Relaxed structures from a DFT study of a Ge vacancy near the interface of SiO2 on Si0.5Ge0.5(001) strained to Si

They can include metastable forms and reference structures, such as a clean host or a free molecule. Learned potentials proposed many of the starting structures, and made any amorphous part.

A periodic cell (Ge43H6O69Si89, charge -1, net moment 1 μB), relaxed in r2SCAN:
207
Lattice="10.8886 0 0 0 10.8886 0 0.5626 0.159 30.5215" pbc="T T T"
O 2.798 8.214 0.06
O 8.399 2.625 0.31
Si 4.395 4.143 0.603
Si 1.721 7.066 0.567
Si 3.976 9.236 0.626
Si 1.356 1.189 0.758
Si 7.278 1.521 0.812
Si 7.482 7.358 0.752
Si 9.145 9.09 0.77
Si 9.439 3.773 0.883
Si 2.948 5.493 1.848
Si 8.275 5.501 2.017
Ge 5.46 7.872 1.975
Ge 0.159 8.182 1.977
Si 2.86 10.803 2.031
Ge 5.698 2.815 2.062
Ge 0.157 2.65 2.186
Si 8.229 10.761 2.16
Si 1.622 4.154 3.341
Ge 4.22 1.376 3.376
Ge 9.699 6.777 3.447
Si 1.636 9.382 3.447
Si 6.772 9.398 3.415
Ge 9.611 1.272 3.532
Si 6.838 4.322 3.481
Ge 5.221 5.805 4.738
Si 2.901 2.8 4.781
Si 8.243 2.825 4.839
Ge 0.203 5.391 4.834
Si 3.094 7.957 4.843
Si 8.268 8.177 4.793
Ge 5.531 10.833 4.844
Ge 0.196 10.758 4.899
Ge 1.554 1.386 6.192
Ge 6.943 1.377 6.211
Si 9.653 4.077 6.228
Si 4.189 4.171 6.205
Ge 6.91 6.811 6.21
Si 9.602 9.484 6.242
Ge 1.568 6.8 6.25
Si 4.159 9.501 6.259
Ge 0.144 2.737 7.641
Ge 5.576 2.799 7.606
Si 8.28 5.41 7.599
Ge 11.017 8.177 7.638
Si 2.83 10.872 7.632
Si 8.287 10.875 7.629
Si 2.838 5.395 7.684
Ge 5.6 8.233 7.673
Ge 4.173 1.395 8.999
Si 6.977 4.089 9.042
Ge 9.621 6.774 9.023
Si 1.498 9.536 9.04
Ge 9.627 1.353 9.057
Si 1.515 4.063 9.073
Ge 4.194 6.813 9.059
Si 6.958 9.572 9.072
Si 2.844 8.215 10.45
Si 8.294 8.179 10.407
Ge 5.542 10.921 10.441
Si 2.873 2.747 10.459
Si 8.296 2.757 10.468
Ge 5.596 5.417 10.463
Ge 11.005 5.388 10.451
Ge 11.014 10.847 10.476
Ge 1.526 6.782 11.838
Si 9.592 9.486 11.826
Si 4.161 9.586 11.848
Ge 1.552 1.354 11.861
Ge 6.905 1.412 11.879
Si 4.213 4.079 11.869
Si 9.647 4.072 11.886
Ge 6.995 6.815 11.867
Ge 10.955 8.118 13.213
Ge 5.575 8.253 13.194
Si 8.21 10.81 13.178
Ge 11.059 2.732 13.264
Si 2.899 5.421 13.254
Si 8.328 5.419 13.291
Si 2.857 10.888 13.328
Ge 5.552 2.802 13.378
Ge 9.595 1.252 14.508
Ge 4.257 6.86 14.623
Si 1.451 9.443 14.561
Si 1.584 4.08 14.653
Si 7.009 4.151 14.749
Si 6.904 9.541 14.673
Ge 4.165 1.397 14.826
Ge 9.634 6.781 14.761
Si 10.926 10.722 15.863
Si 8.364 2.661 15.973
Si 2.795 8.17 15.974
Ge 11.121 5.387 16.095
Ge 5.805 5.716 16.12
Si 8.259 8.238 16.082
Si 3.016 2.998 16.217
Ge 5.609 10.887 16.184
O 1.078 0.883 16.576
Si 10.074 3.607 17.25
Si 7.31 1.163 17.426
Si 4.227 4.603 17.357
Si 1.825 6.578 17.396
Si 3.972 9.599 17.369
Si 9.433 9.752 17.373
Si 0.801 2.002 17.715
O 2.294 2.655 17.712
Ge 6.941 7.18 17.775
O 3.062 5.632 17.918
O 8.408 10.928 17.924
H 3.061 10.548 18.07
O 5.012 3.969 18.638
H 9.658 3.993 18.61
O 6.805 2.001 18.737
O 1.112 7.206 18.721
O 9.994 8.96 18.703
Si 5.339 8.546 18.892
O 11.223 1.201 19.044
Si 6.321 3.402 19.388
O 7.547 4.473 19.42
Si 10.639 7.666 19.449
O 9.598 6.41 19.472
Si 8.014 6.026 19.652
O 5.945 9.837 19.735
O 4.763 7.518 20.047
Si 10.939 1.228 20.63
O 5.854 3.113 20.893
O 11.052 8.13 20.944
O 9.35 1.168 20.994
O 0.688 2.596 21.175
O 7.749 6.32 21.242
Si 5.656 10.397 21.232
O 0.722 10.769 21.247
O 4.668 0.783 21.294
O 3.272 2.96 21.538
Si 4.575 7.659 21.654
Si 4.733 2.337 21.753
O 7.059 10.877 21.845
O 1.599 4.965 21.903
Si 10.957 9.433 21.898
O 3.049 7.264 22.01
Si 8.612 0.249 22.122
Si 1.792 3.346 22.077
O 4.949 9.188 22.061
O 9.379 9.712 22.159
O 5.528 6.655 22.478
Si 7.029 6.1 22.685
Si 2.338 6.066 22.833
O 7.013 4.54 23.146
O 5.243 2.508 23.281
O 0.826 9.159 23.288
O 8.745 0.977 23.548
O 1.517 2.832 23.581
O 3.476 5.225 23.618
O 1.349 6.684 23.943
O 7.719 6.965 23.866
Si 6.23 3.49 24.117
H 1.95 3.251 24.332
Si 0.684 8.061 24.466
O 10.028 7.764 24.733
Si 8.119 1.2 25.016
O 7.231 2.556 24.974
O 5.351 4.358 25.16
Si 3.933 5.119 25.157
Si 8.606 7.209 25.201
O 7.227 10.787 25.431
O 2.755 4.231 25.838
O 4.073 6.59 25.793
O 1.369 8.604 25.802
O 9.366 1.417 26.016
O 8.775 5.791 25.977
O 7.978 8.341 26.181
O 5.467 8.837 26.229
Si 6.92 9.545 26.444
H 2.838 10.58 26.371
O 0.813 2.647 26.654
Si 4.576 7.655 26.914
Si 2.162 9.419 26.959
Si 10.206 2.211 27.144
Si 2.081 3.53 27.136
O 9.411 3.593 27.462
Si 9.033 5.175 27.46
O 3.276 8.379 27.552
O 3.198 2.579 27.798
O 5.365 4.121 27.876
O 6.987 10.162 27.942
O 5.446 6.804 27.988
O 10.265 6.017 28.117
O 1.115 9.938 28.078
O 5.441 1.414 28.233
O 1.661 4.688 28.164
O 7.663 5.355 28.285
O 10.386 1.171 28.375
Si 4.643 2.795 28.496
Si 6.079 5.421 28.566
Si 6.207 0.21 29.02
Si 0.606 5.519 29.067
Si 11.046 10.755 29.102
O 9.929 9.747 29.71
O 1.428 6.721 29.755
H 7.878 7.232 29.827
O 5.151 10.174 29.822
O 7.266 0.931 29.996
O 4.484 3.114 30.069
O 10.836 4.514 30.131
O 5.822 5.342 30.16
H 2.56 2.214 30.291
O 0.974 0.334 30.404

A periodic cell (Ge43H6O69Si89), relaxed in r2SCAN:
207
Lattice="10.8886 0 0 0 10.8886 0 0.5626 0.159 30.5215" pbc="T T T"
O 2.89 8.08 0.212
O 8.419 2.635 0.263
Si 1.338 1.099 0.657
Si 4.291 4.218 0.708
Si 1.721 6.98 0.659
Si 9.072 9.05 0.749
Si 7.301 1.53 0.751
Si 9.523 3.731 0.806
Si 7.402 7.324 0.898
Si 4.006 9.085 0.875
Ge 0.108 8.189 1.93
Ge 5.695 2.794 1.986
Si 8.37 5.454 1.954
Si 2.867 10.826 2.016
Ge 0.189 2.58 2.131
Si 2.878 5.508 2.092
Si 8.251 10.786 2.124
Ge 5.574 7.874 2.456
Si 1.554 4.081 3.347
Ge 4.239 1.393 3.353
Si 6.993 4.188 3.38
Ge 9.706 6.785 3.431
Si 1.469 9.53 3.365
Ge 9.623 1.272 3.49
Si 6.901 9.534 3.547
Ge 5.501 5.833 4.414
Si 2.919 2.82 4.751
Si 8.3 2.794 4.818
Ge 0.173 5.368 4.815
Si 2.821 8.195 4.759
Si 8.372 8.227 4.829
Ge 5.546 0.029 4.876
Ge 0.179 10.85 4.913
Si 4.241 4.301 6.02
Ge 6.964 6.842 6.139
Ge 1.594 1.429 6.192
Ge 6.966 1.433 6.227
Si 9.653 4.08 6.226
Ge 1.549 6.809 6.182
Si 4.158 9.518 6.187
Si 9.66 9.539 6.273
Ge 5.59 2.925 7.526
Ge 0.169 2.767 7.635
Si 8.292 5.44 7.572
Si 2.899 5.459 7.59
Ge 0.172 8.214 7.643
Ge 5.597 8.232 7.597
Si 2.855 10.894 7.608
Si 8.299 10.913 7.632
Ge 4.211 1.456 8.927
Ge 9.652 1.382 9.049
Si 1.569 4.114 9.007
Si 6.992 4.138 9.024
Ge 4.217 6.844 9.028
Ge 9.648 6.798 8.994
Si 1.546 9.562 9.036
Si 6.957 9.581 9.021
Ge 5.564 0.076 10.388
Si 2.902 2.784 10.41
Si 8.313 2.792 10.445
Ge 11.049 5.419 10.413
Ge 5.614 5.454 10.449
Si 2.88 8.24 10.441
Si 8.307 8.206 10.37
Ge 11.038 10.874 10.462
Ge 1.584 1.392 11.826
Si 4.235 4.103 11.845
Ge 1.552 6.811 11.824
Ge 7.018 6.849 11.847
Si 9.609 9.506 11.799
Si 4.192 9.629 11.82
Ge 6.927 1.435 11.853
Si 9.679 4.104 11.852
Ge 11.083 2.76 13.238
Si 2.922 5.442 13.237
Ge 10.972 8.144 13.197
Ge 5.602 8.292 13.173
Si 8.231 10.833 13.156
Si 8.356 5.449 13.264
Si 2.881 10.924 13.303
Ge 5.57 2.823 13.358
Ge 9.62 1.276 14.482
Si 1.474 9.476 14.538
Si 1.608 4.1 14.639
Ge 4.282 6.889 14.601
Si 7.034 4.177 14.722
Ge 9.654 6.805 14.749
Si 6.929 9.566 14.664
Ge 4.183 1.422 14.818
Si 10.942 10.743 15.848
Si 8.386 2.682 15.948
Si 2.815 8.196 15.954
Ge 11.139 5.404 16.078
Ge 5.826 5.738 16.102
Si 8.271 8.252 16.078
Si 3.024 3.012 16.221
Ge 5.626 10.908 16.174
O 1.08 0.906 16.575
Si 10.086 3.628 17.237
Si 4.245 4.623 17.346
Si 7.328 1.19 17.411
Si 1.841 6.602 17.377
Si 3.991 9.616 17.363
Si 9.448 9.77 17.362
Si 0.801 2.013 17.727
O 2.295 2.671 17.711
Ge 6.957 7.194 17.781
O 3.084 5.661 17.893
O 8.426 10.952 17.902
H 3.074 10.572 18.045
O 5.039 4.005 18.627
H 9.646 4.035 18.583
O 6.828 2.035 18.716
O 1.121 7.225 18.698
O 10.011 8.98 18.689
Si 5.353 8.565 18.9
O 11.207 1.204 19.047
Si 6.339 3.426 19.388
O 7.565 4.495 19.437
Si 10.656 7.688 19.442
O 9.611 6.435 19.476
Si 8.032 6.046 19.679
O 5.952 9.862 19.738
O 4.791 7.531 20.055
Si 10.933 1.241 20.641
O 5.863 3.123 20.886
O 11.077 8.15 20.933
O 9.35 1.191 21.037
O 0.689 2.62 21.146
Si 5.655 10.422 21.236
O 4.665 0.804 21.291
O 7.779 6.331 21.274
O 0.715 10.785 21.269
O 3.273 2.985 21.508
Si 4.731 2.36 21.744
Si 4.594 7.676 21.665
O 1.599 4.981 21.89
Si 10.949 9.438 21.902
O 7.053 10.906 21.86
O 3.069 7.271 22.011
Si 8.609 0.248 22.145
Si 1.793 3.361 22.055
O 4.949 9.212 22.063
O 9.363 9.703 22.133
O 5.558 6.692 22.502
Si 7.05 6.115 22.717
Si 2.349 6.071 22.823
O 7.01 4.553 23.17
O 5.222 2.541 23.278
O 0.777 9.149 23.311
O 1.516 2.827 23.55
O 8.746 0.911 23.605
O 3.491 5.215 23.593
O 1.366 6.684 23.942
O 7.745 6.955 23.917
Si 6.223 3.496 24.128
H 1.974 3.215 24.304
Si 0.688 8.046 24.488
O 10.054 7.714 24.836
O 7.213 2.538 24.969
Si 8.087 1.175 25.051
Si 3.913 5.08 25.137
O 5.353 4.359 25.194
Si 8.604 7.202 25.271
O 7.165 10.784 25.487
O 2.755 4.13 25.771
O 3.976 6.539 25.811
O 1.416 8.606 25.8
O 9.311 1.408 26.082
O 8.721 5.798 26.089
O 7.974 8.363 26.223
O 5.444 8.736 26.226
Si 6.856 9.517 26.467
H 2.853 10.57 26.485
O 0.776 2.639 26.689
Si 4.539 7.571 26.926
Si 2.167 9.382 27.003
Si 2.063 3.526 27.104
Si 10.175 2.196 27.193
O 9.393 3.584 27.537
Si 9.003 5.167 27.559
O 3.276 8.334 27.608
O 3.159 2.6 27.835
O 1.678 4.781 28.034
O 5.399 6.664 27.965
O 6.818 10.127 27.972
O 5.454 3.933 28.053
O 1.086 9.858 28.117
O 10.232 6.016 28.226
O 10.392 1.132 28.41
O 7.653 5.335 28.43
Si 6.055 5.339 28.646
O 5.16 1.257 28.663
Si 4.523 2.749 28.688
Si 0.65 5.5 29.051
Si 10.991 10.676 29.111
Si 6.179 10.985 29.185
O 9.836 9.676 29.681
O 1.469 6.663 29.814
O 7.359 0.902 29.935
H 2.412 2.022 30.048
H 7.449 7.35 30.037
O 10.982 4.377 30.063
O 4.195 3.267 30.192
O 5.716 5.381 30.235
O 5.449 9.926 30.184
O 0.876 0.183 30.479

A periodic cell (Ge43H6O69Si89), relaxed in r2SCAN:
207
Lattice="10.8886 0 0 0 10.8886 0 0.5626 0.159 30.5215" pbc="T T T"
O 2.724 8.285 0.004
O 8.426 2.597 0.343
Si 1.695 7.106 0.533
Si 4.446 4.161 0.572
Si 3.895 9.289 0.58
Si 1.336 1.19 0.721
Si 7.469 7.292 0.729
Si 7.282 1.508 0.816
Si 9.101 9.078 0.762
Si 9.444 3.776 0.884
Si 3.074 5.62 1.812
Ge 5.413 7.892 1.852
Si 8.268 5.474 2.043
Ge 0.124 8.169 1.972
Si 2.831 10.826 2.03
Ge 5.699 2.807 2.052
Ge 0.215 2.706 2.164
Si 8.21 10.739 2.169
Ge 4.217 1.376 3.368
Si 1.7 4.224 3.353
Si 1.61 9.384 3.439
Si 6.745 9.352 3.446
Ge 9.643 1.288 3.516
Si 6.833 4.294 3.499
Ge 9.695 6.761 3.454
Si 2.916 2.805 4.788
Si 8.26 2.811 4.842
Ge 0.22 5.396 4.844
Ge 5.257 5.752 4.801
Si 8.266 8.151 4.812
Ge 5.513 10.826 4.846
Si 3.071 7.987 4.854
Ge 0.195 10.761 4.902
Ge 1.556 1.389 6.194
Ge 6.956 1.36 6.207
Si 4.199 4.143 6.241
Si 9.666 4.069 6.231
Ge 6.924 6.799 6.248
Si 9.604 9.482 6.243
Ge 1.574 6.802 6.265
Si 4.153 9.504 6.274
Ge 5.593 2.774 7.625
Si 8.3 5.396 7.62
Ge 11.019 8.178 7.649
Si 2.829 10.878 7.643
Si 8.291 10.865 7.638
Ge 0.148 2.731 7.652
Si 2.846 5.393 7.699
Ge 5.595 8.229 7.685
Ge 4.179 1.383 9.014
Ge 9.633 6.77 9.037
Si 1.5 9.538 9.05
Ge 9.63 1.347 9.064
Si 1.519 4.059 9.082
Si 6.989 4.078 9.054
Ge 4.198 6.808 9.074
Si 6.961 9.565 9.081
Si 8.297 8.173 10.415
Si 2.879 2.743 10.467
Si 8.303 2.749 10.482
Ge 5.604 5.41 10.472
Ge 11.014 5.384 10.465
Si 2.846 8.213 10.459
Ge 11.016 10.846 10.487
Ge 5.548 10.912 10.455
Ge 1.531 6.781 11.85
Si 9.594 9.482 11.834
Ge 1.556 1.352 11.869
Ge 6.909 1.408 11.889
Si 4.219 4.075 11.877
Si 9.653 4.067 11.896
Ge 7.001 6.81 11.876
Si 4.164 9.58 11.858
Ge 10.956 8.116 13.221
Ge 5.579 8.247 13.203
Si 8.213 10.806 13.186
Ge 11.064 2.729 13.274
Si 2.906 5.419 13.261
Si 8.334 5.416 13.301
Si 2.861 10.886 13.335
Ge 5.557 2.799 13.386
Ge 9.596 1.25 14.514
Ge 4.262 6.856 14.631
Si 1.454 9.441 14.566
Si 1.589 4.079 14.659
Si 6.909 9.538 14.68
Ge 4.169 1.395 14.832
Si 7.013 4.15 14.757
Ge 9.638 6.779 14.77
Si 10.931 10.721 15.869
Si 8.369 2.66 15.98
Si 2.798 8.168 15.977
Ge 11.127 5.387 16.1
Ge 5.811 5.716 16.128
Si 8.264 8.237 16.09
Si 3.022 2.998 16.222
Ge 5.613 10.886 16.187
O 1.082 0.89 16.567
Si 10.079 3.608 17.254
Si 7.313 1.162 17.433
Si 4.231 4.602 17.364
Si 1.829 6.579 17.403
Si 3.973 9.601 17.368
Si 9.439 9.752 17.381
Si 0.806 2.001 17.715
O 2.299 2.654 17.713
Ge 6.946 7.181 17.781
O 3.066 5.632 17.919
O 8.411 10.927 17.926
H 3.059 10.553 18.061
O 5.017 3.968 18.642
H 9.662 3.997 18.613
O 6.806 2 18.74
O 1.116 7.208 18.725
O 9.999 8.96 18.708
Si 5.337 8.549 18.894
O 11.223 1.196 19.038
Si 6.325 3.401 19.394
O 7.553 4.471 19.419
O 9.603 6.412 19.477
Si 10.644 7.668 19.458
Si 8.02 6.023 19.654
O 5.94 9.842 19.733
O 4.753 7.521 20.042
Si 10.941 1.233 20.625
O 5.856 3.115 20.898
O 9.351 1.171 20.987
O 11.059 8.136 20.951
O 0.686 2.607 21.16
O 7.747 6.321 21.241
Si 5.654 10.4 21.233
O 0.729 10.779 21.245
O 4.667 0.786 21.296
O 3.27 2.97 21.536
Si 4.567 7.661 21.651
Si 4.729 2.341 21.753
O 7.061 10.875 21.842
O 1.587 4.974 21.906
Si 10.967 9.444 21.9
O 3.04 7.271 22.009
Si 8.614 0.253 22.116
Si 1.786 3.354 22.069
O 4.95 9.188 22.06
O 9.388 9.721 22.166
O 5.517 6.648 22.468
Si 7.019 6.101 22.678
Si 2.328 6.076 22.833
O 7.01 4.544 23.151
O 5.235 2.511 23.284
O 0.843 9.176 23.29
O 8.74 0.989 23.54
O 1.507 2.834 23.571
O 3.467 5.231 23.616
O 7.7 6.977 23.857
O 1.352 6.699 23.955
Si 6.224 3.493 24.116
H 1.951 3.249 24.317
Si 0.68 8.078 24.463
O 10.017 7.794 24.703
Si 8.11 1.201 25.004
O 7.222 2.557 24.979
O 5.344 4.361 25.162
Si 3.925 5.12 25.15
Si 8.605 7.219 25.175
O 7.221 10.783 25.419
O 2.747 4.232 25.835
O 4.064 6.588 25.799
O 1.334 8.62 25.822
O 8.806 5.792 25.933
O 9.353 1.406 26.016
O 7.972 8.331 26.18
O 5.46 8.84 26.228
Si 6.917 9.541 26.428
H 2.805 10.598 26.393
O 0.814 2.62 26.649
Si 4.564 7.66 26.907
Si 2.141 9.425 26.971
Si 10.201 2.199 27.131
Si 2.076 3.514 27.119
O 9.423 3.594 27.447
Si 9.048 5.177 27.412
O 3.266 8.386 27.55
O 3.202 2.57 27.783
O 5.363 4.129 27.868
O 6.982 10.167 27.93
O 5.432 6.814 27.997
O 10.274 6.02 28.088
O 1.118 9.931 28.127
O 1.653 4.654 28.17
O 7.671 5.373 28.223
O 5.45 1.44 28.262
O 10.371 1.164 28.376
Si 4.632 2.814 28.49
Si 6.095 5.43 28.528
Si 6.223 0.222 29.007
Si 0.597 5.505 29.042
Si 11.012 10.747 29.113
O 1.433 6.693 29.747
O 9.889 9.726 29.706
H 7.899 7.157 29.806
O 5.166 10.19 29.825
O 7.29 0.917 29.996
O 4.434 3.167 30.061
O 10.803 4.532 30.122
O 5.898 5.33 30.136
H 2.543 2.128 30.187
O 0.879 0.33 30.462

A periodic cell (Ge43H6O69Si89, charge +1, net moment 1 μB), relaxed in r2SCAN:
207
Lattice="10.8886 0 0 0 10.8886 0 0.5626 0.159 30.5215" pbc="T T T"
O 2.86 8.107 0.18
O 8.411 2.633 0.269
Si 1.32 1.15 0.648
Si 4.347 4.081 0.601
Si 1.658 7.043 0.571
Si 9.054 9.056 0.749
Si 7.287 1.531 0.75
Si 9.495 3.749 0.812
Si 3.979 9.131 0.812
Si 7.381 7.305 0.883
Si 2.691 5.278 1.76
Ge 0.094 8.202 1.938
Ge 5.72 2.805 2.028
Si 8.353 5.46 1.973
Si 2.861 10.864 1.988
Ge 0.147 2.584 2.142
Si 8.212 10.774 2.127
Ge 5.518 7.891 2.384
Ge 4.235 1.402 3.352
Si 1.521 4.075 3.382
Si 6.996 4.209 3.421
Ge 9.694 6.798 3.434
Si 1.484 9.555 3.352
Ge 9.594 1.263 3.506
Si 6.85 9.51 3.556
Ge 5.519 5.809 4.511
Si 2.921 2.822 4.761
Si 8.304 2.807 4.844
Ge 0.174 5.413 4.831
Si 8.354 8.237 4.833
Si 2.818 8.311 4.847
Ge 5.543 0.051 4.886
Ge 0.176 10.854 4.918
Si 4.228 4.296 6.055
Ge 1.578 1.443 6.201
Ge 6.967 1.448 6.244
Si 9.661 4.103 6.238
Ge 1.564 6.843 6.194
Ge 6.963 6.873 6.182
Si 9.65 9.549 6.275
Si 4.168 9.587 6.251
Si 2.839 0.052 7.65
Ge 5.585 2.927 7.552
Si 2.897 5.484 7.612
Si 8.294 5.451 7.593
Ge 5.594 8.259 7.635
Si 8.3 10.926 7.647
Ge 0.163 2.786 7.651
Ge 0.161 8.235 7.66
Ge 4.205 1.479 8.966
Si 1.567 4.131 9.02
Si 6.989 4.149 9.038
Ge 9.648 6.811 9.011
Si 6.962 9.602 9.045
Ge 9.651 1.396 9.063
Ge 4.217 6.86 9.051
Si 1.538 9.58 9.052
Ge 5.564 0.091 10.41
Si 2.896 2.81 10.438
Ge 11.046 5.431 10.429
Si 8.307 8.22 10.39
Si 8.309 2.803 10.46
Ge 5.614 5.466 10.465
Si 2.873 8.254 10.457
Ge 11.032 10.891 10.483
Ge 1.582 1.405 11.843
Ge 1.548 6.822 11.837
Si 9.607 9.518 11.817
Si 4.189 9.639 11.833
Ge 6.926 1.45 11.87
Si 4.236 4.121 11.865
Si 9.677 4.113 11.864
Ge 7.019 6.857 11.862
Ge 10.968 8.151 13.21
Ge 5.599 8.301 13.183
Si 8.227 10.845 13.171
Ge 11.076 2.769 13.254
Si 2.919 5.456 13.251
Si 8.355 5.456 13.279
Si 2.88 10.934 13.316
Ge 5.568 2.833 13.373
Ge 9.614 1.285 14.497
Si 1.472 9.483 14.545
Si 1.606 4.109 14.648
Ge 4.281 6.898 14.612
Si 7.035 4.183 14.735
Si 6.927 9.572 14.673
Ge 4.184 1.428 14.828
Ge 9.653 6.81 14.761
Si 10.942 10.75 15.856
Si 8.383 2.69 15.966
Si 2.812 8.205 15.959
Ge 11.136 5.406 16.089
Ge 5.824 5.744 16.105
Si 8.272 8.26 16.083
Si 3.022 3.018 16.226
Ge 5.623 10.91 16.182
O 1.086 0.919 16.563
Si 10.09 3.63 17.252
Si 7.323 1.189 17.421
Si 4.243 4.628 17.35
Si 1.839 6.609 17.383
Si 3.986 9.622 17.368
Si 9.45 9.774 17.372
Si 0.807 2.012 17.73
O 2.299 2.674 17.714
Ge 6.959 7.194 17.777
O 3.083 5.668 17.892
O 8.423 10.954 17.905
H 3.071 10.579 18.051
O 5.035 4.003 18.624
H 9.66 4.034 18.601
O 6.813 2.025 18.723
O 1.122 7.233 18.7
O 10.009 8.98 18.695
Si 5.351 8.559 18.895
O 11.211 1.187 19.037
Si 6.332 3.421 19.389
O 7.564 4.485 19.414
Si 10.653 7.685 19.445
O 9.611 6.43 19.46
Si 8.033 6.033 19.661
O 5.953 9.854 19.727
O 4.788 7.52 20.04
Si 10.935 1.225 20.633
O 5.854 3.128 20.886
O 11.071 8.137 20.938
O 9.349 1.173 21.02
O 0.688 2.606 21.134
O 7.769 6.317 21.249
Si 5.655 10.41 21.229
O 4.669 0.796 21.279
O 0.719 10.772 21.262
O 3.27 2.969 21.515
Si 4.729 2.348 21.742
Si 4.59 7.662 21.651
O 7.055 10.887 21.849
O 1.595 4.97 21.872
Si 10.952 9.43 21.904
Si 1.786 3.35 22.046
O 3.065 7.258 21.993
O 4.949 9.197 22.05
Si 8.609 0.237 22.133
O 9.368 9.696 22.142
O 5.549 6.669 22.483
Si 7.043 6.095 22.691
Si 2.348 6.057 22.804
O 7.015 4.536 23.155
O 5.23 2.519 23.275
O 0.789 9.141 23.309
O 1.496 2.827 23.545
O 8.736 0.919 23.585
O 3.486 5.194 23.576
O 1.377 6.669 23.933
O 7.745 6.945 23.877
Si 6.228 3.482 24.118
H 1.963 3.215 24.292
Si 0.694 8.028 24.475
O 10.06 7.684 24.809
Si 8.091 1.168 25.037
O 7.213 2.53 24.978
Si 3.92 5.083 25.116
O 5.355 4.355 25.175
Si 8.608 7.171 25.226
O 7.186 10.77 25.49
O 2.763 4.155 25.787
O 3.998 6.553 25.771
O 1.401 8.581 25.803
O 8.714 5.754 26.029
O 9.329 1.388 26.056
O 7.983 8.319 26.193
O 5.457 8.752 26.245
Si 6.895 9.491 26.456
H 2.837 10.557 26.472
O 0.787 2.634 26.676
Si 4.545 7.573 26.903
Si 2.162 9.364 26.991
Si 2.076 3.511 27.098
Si 10.186 2.179 27.164
O 9.394 3.558 27.518
Si 8.999 5.137 27.498
O 3.277 8.32 27.594
O 3.169 2.558 27.807
O 5.394 6.648 27.942
O 5.454 3.913 27.96
O 6.932 10.062 27.983
O 1.694 4.731 28.083
O 1.092 9.837 28.125
O 10.233 5.991 28.154
O 10.396 1.124 28.393
O 5.24 1.188 28.431
O 7.655 5.316 28.38
Si 4.589 2.666 28.561
Si 6.057 5.308 28.571
Si 0.628 5.5 29.016
Si 11.001 10.677 29.099
Si 6.213 10.962 29.111
O 1.416 6.717 29.742
O 9.843 9.691 29.695
O 7.306 0.928 29.939
H 7.457 7.297 30.016
H 2.367 2.155 30.083
O 4.382 3.041 30.129
O 10.953 4.439 30.09
O 5.411 9.948 30.11
O 5.716 5.305 30.166
O 0.897 0.211 30.458
